Computed values

Crystal  Symmetry  System  Method  Remark  Result  experiment
WMo₂ReS₈  Pmm2, No. 25  Sc_Mo center (site 1 of 2), 1 in 4  DFT-LDA  doubtful  density of electronic states g(E) within roughly 0.4 eV on either side of the Fermi level 0.144 states/eV per atom  -
Ga4As3P  P-43m  neutral As vacancy, 32-atom cell  GGA-PBE  doubtful  M_tot per cell 0.142 Bohr magnetons; max. atomic spin moment m_s 0.010 Bohr magnetons  -
Be₂Zn₃SeSTe₃  Pm, No. 6  -  GGA-PBE  -  average electron effective mass 0.15 m0  -
ordered WS₁.₅Se₀.₅  P6̄m2, No. 187  As_S center (site 3 of 3), 1 in 18  PET-OMat-S (machine-learned potential)  doubtful: it includes the strain energy of another functional's geometry  substitutional energy 1.65 eV  -
SnSi₂CGe₂  Imm2, No. 44  (100) surface plane, 5.8 Å film  GGA-PBEsol  doubtful: it includes the strain energy of another functional's geometry  surface energy γ 1.21 J m⁻²  -
Pb₂TiTaO₆  P4/mmm, No. 123  neutral Tiᵢ center, 30-atom cell, from the pure elements  revPBE  doubtful: it includes the strain energy of another functional's geometry  E_f 3.52 eV  -
SrNi₂Ge₂  I4/mmm, No. 139  (101) surface plane, 3.8 Å film  GGA-PBE  -  computed bandgap energy 0.00 eV  bulk SrNi2Ge2 (ThCr2Si2 type, I4/mmm): band gap 0 eV (a metal, no gap)
ordered SnPtSe₃.₅S₀.₅  -  two-dimensional structure  GGA-PBEsol  doubtful  E_vac − E_CBM 4.74 eV  -
kyanite (Al₂SiO₅)  P1̄, No. 2  neutral V_Al center (site 4 of 4), 32-atom cell, from the pure elements  vdW-DF-cx  doubtful: it includes the strain energy of another functional's geometry  E_f 12.42 eV  -
ordered Hf₀.₇₅Ti₀.₂₅O₂  C222, No. 21  -  HSE06 hybrid DFT  -  computed bandgap energy 4.65 eV  -
MgSnAs₂  -  film, in (112̄0) orientation,, about 9 Å thick (on the ordered crystal's own axes), with Bi for the outermost As  GGA-PBE  -  average nearest-neighbor distance 2.627 Å; vertical distance between the top and bottom atoms 8.259 Å; nearest-neighbor distance between a substituted site and the rest of the film 2.790 Å  -
Na₂PS₃  C2/m, No. 12  neutral Pᵢ center, 36-atom cell, from the pure elements  GGA-PBE  doubtful: it includes the strain energy of another functional's geometry  E_f 3.61 eV  -